According to r2SCAN meta-GGA, NaInHfF6 [P312] has a computed band gap of 4.5 eV.
At the r2SCAN+SOC level, Pt<sub>5</sub>Fe [P4/mmm, tetragonal] shows a density of states within about 0.2 eV of the Fermi level of 1.096 states/eV per atom, a largest spin moment on one atom of 3.297 μB and a largest orbital moment on one atom, in size of 0.052 μB.
At the DFT-LDA level, RhNb<sub>2</sub>Ta<sub>3</sub> [P4/mmm, tetragonal] shows a density of states within about 0.2 eV of the Fermi level of 0.828 states/eV per atom.
At the MACE-MPA-0 (machine-learned potential) level, Fe2Ir5Si [Pbam] (remark: not the ground state) shows a volume of 14 Å³ per atom.
At the DFT (PBEsol) level, MgC2 [P42/mnm] (+1.5% biaxial strain in the (110) plane, other dimensions held) shows an energy relative to the unstrained cell of 3.453 meV/atom and a mean in-plane stress, positive in tension of 2.905 GPa.
According to HSE06+D3(BJ), Nb<sub>3</sub>TeI<sub>7</sub> [P3m1, trigonal] (-1.6% strain applied along the [11-20] axis) has a computed smallest direct gap of 1.159 eV.
According to PET-OMat-S (machine-learned potential), Ru3Cu2Si5 [R-3m] has a volume of 13 Å³ per atom.
At the r2SCAN meta-GGA level, Nb<sub>2</sub>Ag<sub>2</sub>SeS<sub>5</sub> [Cm, monoclinic] (under 3 GPa pressure) (remark: doubtful: the average over energy may be far from the value at the Fermi level itself, and can even change the other way) shows a density of states within about 0.2 eV of the Fermi level of 0.452 states/eV per atom.